Formula, Symmetry, Case, Theory, Result
MgCu2-type SrAl2, Fd-3m, -, r2SCAN, "RMS Fermi velocity v_F,rms 7.76 10⁵ m/s; ħω_p,a 5.39 eV; b-axis plasma energy ħω_p 5.39 eV; c-axis plasma energy ħω_p 5.39 eV"
AgTeO3, "R-3, rhombohedral", -, r2SCAN, heat of formation -0.68 eV per atom
Sr2YS3, "I4/mmm, tetragonal", -, r²SCAN+rVV10, heat of formation -2.37 eV per atom
wolframite-type scandium orthotantalate, "P2/c, monoclinic", missing O atom, "r²SCAN, against HSE06's band edges", acceptor ionisation energy (E_A − E_V) 5.08 eV; energy separation between the deepest defect level and the nearest band edge 2.14 eV
HfIn2SiTe, P4/nmm, -, r²SCAN+rVV10, total magnetic moment per atom 0.00 μB/atom
OsBeSi, "Pnma, orthorhombic", -, r2SCAN, rigidity modulus 122 GPa; modulus of elasticity in tension 315 GPa
GaIrTe4, P2/m, -, r²SCAN+D4, volume 25.3 Å^3/atom
Fe13Ti7O30, P1, neutral O vacancy, r²SCAN+U, ΔM_tot per vacancy -2 Bohr magnetons
Na3Li3BeS4, "P63mc, hexagonal", missing S atom, the study of a defect in DD-RSH-CAM (with r²SCAN's lattice and size correction), donor ionization energy of the anion vacancy relative to the conduction band edge from DD-RSH-CAM 1.87 eV; deepest defect level from the nearest band edge (DD-RSH-CAM) 2.70 eV
half-Heusler ScAuSn, "F-43m, cubic", -, r2SCAN, calculated density 8.87 g/cc; formation energy with respect to competing phases -167 meV atom⁻¹; E_coh per atom 4.42 eV per atom
alpha-yttrium trialuminide, -, -, r2SCAN, total magnetic moment per atom 0.00 μB/atom
CsCl-type ruthenium monosilicide, -, -, r2SCAN, "RMS Fermi velocity v_F,rms 11.54 10⁵ m/s; ħω_p,a 5.69 eV; b-axis plasma energy ħω_p 5.69 eV; c-axis plasma energy ħω_p 5.69 eV"
Zr3Se, "P42/n, tetragonal", (110) facet, r2SCAN, workfunction 3.04 eV
GaTi3O8, "Immm, orthorhombic", -, r2SCAN, maximum local moment m_max 0.35 Bohr magnetons; J_s 0.00 T; magnitude of the spin polarization at the Fermi level 0.00 %; min(E_non-FM) − E_FM -11 meV per magnetic atom
Hg(HF2)F·H2O, "P21/m, monoclinic", -, r²SCAN+rVV10, volume 9.5 Å^3/atom
Hf4ZnN2, Cmcm, (130) surface, r2SCAN, E_ads(H) from r2SCAN -1.37 eV